{"compound": "TaTlO4", "space_group": "P2/c, #13", "method": "r²SCANh", "computed Eg (direct) [eV]": 3.81, "computed Eg (with SOC) [eV]": 3.57, "ρ_calc [g/cc]": 9.79, "energy relative to competing phases [meV per atom]": -33}
{"compound": "La3InTe6", "space_group": "P21212", "method": "r²SCAN+rVV10", "cell volume per atom [Å³/atom]": 33.3}
{"compound": "Zr4CN3", "space_group": "R-3m", "method": "r²SCAN", "spin polarization P of the electric current (P < 0 for minority spin) [%]": 0.00, "smallest principal value of the plasma frequency tensor [eV]": 5.97, "largest plasma energy ħω_p along any direction [eV]": 7.17, "resistivity × mean free path (ρλ) [10⁻¹⁶ Ω m²]": 9.8, "ρλ along the best axis [10⁻¹⁶ Ω m²]": 8.9, "ρ × λ (worst-case axis) [10⁻¹⁶ Ω m²]": 12.1}
{"compound": "Co23Zr6", "space_group": "Fm-3m, #225", "system": "(110) slab", "method": "r²SCAN", "surface formation energy [J/m²]": 2.44}